Simulation summary

Nb₅GaSn₂ (C2/c), neutral tin antisite on the gallium site (Sn_Ga), 32-atom cell, from the pure elements / hybrid DFT (HSE06) (remark: doubtful: it includes the strain energy of another functional's geometry) / defect formation energy 1.02 eV
BaSrZn₂Sn₂ (P3̄m1), neutral tin vacancy (V_Sn), 24-atom cell, from the pure elements / DFT-LDA (remark: doubtful: it includes the strain energy of another functional's geometry) / defect formation energy 3.39 eV
Li₄RuH₆ (R3̄c), neutral hydrogen vacancy (V_H), 44-atom cell, from the pure elements / hybrid DFT (HSE06) / defect formation energy 1.68 eV
SrCu₂Al₃ (Cmcm), neutral copper vacancy (V_Cu), 24-atom cell, from the pure elements / DFT (PBEsol) / defect formation energy 1.46 eV
MgZr₂Al (P4/mmm), neutral aluminum vacancy (V_Al), 36-atom cell, from the pure elements / PET-OMat-S (machine-learned potential) / defect formation energy 2.98 eV
Mg₃Ag₇Ga₂ (I4/mmm), neutral magnesium vacancy (V_Mg) (14-fold site), 24-atom cell, from the pure elements / DFT (r2SCAN) / defect formation energy 1.02 eV
FeAgCuO4 (Imma), neutral Fe-on-Ag antisite, 28-atom cell, from the pure elements / DFT (PBEsol) / defect formation energy -2.00 eV
CdZn₂Se₃ (I4̄m2), neutral cadmium vacancy (V_Cd), 30-atom cell, from the pure elements / hybrid DFT (HSE06) (remark: doubtful: it includes the strain energy of another functional's geometry) / defect formation energy 4.15 eV